DFT results

When an extra Si atom in amorphous TaN (relaxed from the largest voids, mean over sites) is calculated with RPBE on r2SCAN geometries (remark: the same calculation in r2SCAN missed its lab check; a learned potential made the glass; the glass settled further at some sites; a lower path may be missing; an estimate, as the glass settled further at some sites; single hops understate the barrier to diffusion), the solution energy at the easiest hop's saddle (against bulk Si) is 2.23 eV.